DFT results

formula  space group  system  theory  remark  result
monoclinic HfO2  -  scandium–copper complex (Sc_Hf–Cu_i), charge -1, spin 1/2, about C1 symmetry, nucleus: Cu with 3 O at 1.94 to 2.27 Å, 1 Sc at 2.58 Å and 3 Hf at 2.58 to 2.75 Å, part of the defect and with the most spin  PBEsol on HSE06 geometries  this charge is never the stable one  net unpaired spin inside the atomic Voronoi polyhedron 0.251 electrons
fluorinated wurtzite ZnO(10-10) with 11.9 F per nm²  -  surface Zn atom (bonded to 2 O and 2 F, and to Cl of the adsorbate; 2.6 Å below the adsorbate-free surface's top heavy atom) beside intact adsorbed MoO2Cl2, coverage = 0.75/nm2  HSE06 ΔSCF on r2SCAN+rVV10 geometries  its lab check passed, but had no case like this; the surface is metastable, as it has a lower form; partly dissociated, with a bond stretched by over 18%; at best metastable, as a reacted form is lower; a bond of the surface opens  Zn 2p3/2 core-level shift with respect to the substrate line 0.60 eV
In-Zn-O in the amorphous phase (In:Zn at. ratio 2:1)  -  In atom (bonded to 5 O; to 6 O without the defect; 2.61 Å from the defect) at interstitial H (charge -1; as a hydroxyl; nearest metals In at 2.5 Å, Zn at 2.5 Å, In at 2.6 Å, In at 2.7 Å and In at 3.0 Å)  LAK on r2SCAN geometries  such values missed their lab check, which had only other elements; a learned potential made the glass; it may ionize in a larger cell; metals trap two of the electrons, and in HSE06 such forms are almost never as stable as charge +1  ¹¹⁵In nuclear quadrupole coupling constant (C_Q) 250 MHz
hexagonal La2O3  P-3m1  N on O's site, net spin 0 μB at charge +7 and 1 μB at charge +6, in a metastable form at charge +7  DD-r2SCAN  it has rearranged away from the named sites; a lower electronic state was found; one charge is never the lowest (negative U); an unsure charge correction; such values missed their lab check  photon energy of vertical emission on electron capture at charge +7, if radiative 3.97 eV
(01-12) GaF3 at the fivefold site  -  reaction Ga(CF3COO)2* + F* + CF3COOH(g) → Ga(CF3COO)3* + HF(g) at a top Ga atom (originally bonded to 5 F), in-plane supercell area: 2.01 nm2  rev-vdW-DF2//r2SCAN+rVV10  not checked against measurements; a state may be metastable  reaction energy of ligand uptake 0.71 eV
a-InGaZnO (In:Ga:Zn = 1:4:1)  -  O atom (bonded to 3 Ga at 1.85 to 2.06 Å), pristine, quenched model 7  HSE06 on r2SCAN geometries  such values missed their lab check; a learned potential made the glass  ¹⁷O quadrupole coupling C_Q (eQV_zz/h) 5.33 MHz
wurtzite AlN  P63mc  B on Al's site next to Sc on Al's site, charge +1, spin 1/2, about Cs symmetry, nucleus: B with 3 N at 1.48 to 1.53 Å, part of the defect, 2.77 Å from the atom with the most spin  HSE06  -  nuclear quadrupole coupling constant of ¹¹B 3.65 MHz; EFG asymmetry parameter η 0.07; net unpaired spin inside the atomic Voronoi polyhedron 0.001 electrons; integrated p spin density inside the atomic PAW sphere -0.004 electrons
zinc blende ZnSe  F-43m  lead-on-zinc substitution (Pb_Zn), net magnetization 0 μB (q = +2), 1 μB (q = +1)  HSE06  -  charge-state transition level (+2/+1) referenced to the VBM 0.44 eV; charge-state transition level (+2/+1) under the CBM 1.99 eV
CH3CHCH3(ads) on Ni2Al3(10-11) with Al termination  -  -  optB88-vdW//rev-vdW-DF2  the same calculation in rev-vdW-DF2 missed its lab check  formation energy with CH4(g) and H2(g) as reference states 0.98 eV
dissociation of adsorbed CH3CHCHC to adsorbed CH3CCHC and H on Sc/Si-terminated ScSi(010) (unit cell with c < a < b)  -  -  r2SCAN+rVV10//rev-vdW-DF2  not checked against measurements  reaction energy for separately adsorbed reactants and products -0.12 eV
In-Zn-O in the amorphous phase (In:Zn at. ratio 5:1)  -  In atom (bonded to 6 O at 2.08 to 2.47 Å), pristine, quenched model 3  r2SCAN  such values missed their lab check, which had only other elements; a learned potential made the glass  ¹¹⁵In nuclear quadrupole coupling constant (C_Q) -187 MHz; EFG asymmetry parameter η 0.04
(101)-oriented alpha-cristobalite SiO2 with 4.9 Q3 Si-OH surface sites per nm²  -  band of the Si-O stretch of O bonded to Hf and Si (mixed with the Hf-O stretch of O bonded to Hf and Si; one mode per cell) at the reacting site after the step O-HfBr3* + H → O-HfBr2* + HBr (earlier: HfBr4 binds at O-H and loses Br as HBr), slab model with a cell area of 1.6 nm²  PBEsol  such values missed their lab check in r2SCAN+rVV10; the product may have lower forms  vibrational frequency in the harmonic approximation 1010 cm^-1